Crystal, Space group, Case, Functional, Remark, eQV_zz/h (⁶⁷Zn) [MHz], Atomic spin population (Voronoi partitioning) [electrons]
monoclinic Ga₂O₃, -, "Zn_{Ga}–Ge_{Ga} center, charge +1, spin 1/2, on the Ga site with 4 O at a mean 1.84 Å and the Ga site with 4 O at a mean 1.84 Å, about C1 symmetry, nucleus: Zn with 4 O at 1.87 to 2.01 Å, part of the defect, 2.01 Å from the atom with the most spin", PBEsol on HSE06 geometries, -, -22.5, 0.016
wurtzite ZnO, -, "Si_{Zn}–Cu_{Zn} center, charge +2, spin 1/2, about C1 symmetry, nucleus: Zn with 4 O at 1.96 to 2.00 Å, 3.18 Å from the atom with the most spin", r²SCAN on HSE06 geometries, -, 5.57, 0.009
InGaZnO₄, P2/m, "Va_{O} center, Ga and Zn ordered in rows, charge +1, spin 1/2, on the O site with 3 In and 1 Zn at a mean 2.12 Å, about Cs symmetry, nucleus: Zn with 4 O at 1.92 to 2.15 Å, 3.78 Å from the atom with the most spin", PBEsol on HSE06 geometries, this charge is never the stable one, 31.4, 0.072
α-Al₂O₃, R-3c, "Zn_{Al}–Ge_{Al} center, charge +1, spin 1/2, about C1 symmetry, nucleus: Zn with 6 O at 1.92 to 2.18 Å, part of the defect, 2.08 Å from the atom with the most spin", PBEsol on HSE06 geometries, -, -29.4, 0.139